According to r2SCAN+rVV10, CuSbAs2 in I-42d (for T = 300 K) has a lattice thermal conductivity of 10 W/(m·K), a κL (isotopically pure) of 10 W/(m·K), a lattice thermal conductivity at a grain size of 100 nm of 5.2 W/(m·K), a lattice thermal diffusivity of 6.1 mm²/s, a volumetric specific heat at constant volume of 1.65 MJ/(m³ K) and a Cv-weighted anharmonic phonon linewidth as % of frequency of 1.2.

At the r2SCAN+U and HSE06 level, ordered In0.5Ga0.5CrO3 in R3 shows a maximum thickness-shear electromechanical coupling coefficient k² of 2.7 %, a largest effective transverse piezoelectric coefficient of a clamped film of 0.65 C/m² and a max. energy harvesting FoM of 4.1 GPa.